According to r2SCAN on HSE06 geometries, Ni on Zr's site in monoclinic ZrO2 [P21/c] (charge 0, spin 1, about C1 symmetry, nucleus: O with 3 Zr at 2.05 to 2.20 Å, 4.08 Å from the atom with the most spin) (remark: a lower, rearranged state exists; in a test radical the isotropic part was over 25% off the all-electron value) has an isotropic ¹⁷O hyperfine constant A_iso of -6.01 MHz and an A_dip(¹⁷O) (A∥ = A_iso + 2A_dip) of -4.82 MHz.